Simulation summary

[r2SCAN] a-InGaZnO4 (cooling rate 270 K/ps), O atom (bonded to 2 In, 1 Ga and 1 Zn; 3.31 Å from the defect) at an O vacancy (charge 0; the missing O was bonded to 1 In and 2 Ga; nearest metals Ga at 1.7 Å, In at 2.0 Å, Ga at 2.1 Å, Ga at 3.0 Å and Zn at 3.3 Å) (remark: such values missed their lab check; a learned potential made the glass): ¹⁷O quadrupole coupling C_Q (eQV_zz/h) = -2.54 MHz, EFG asymmetry parameter η = 0.57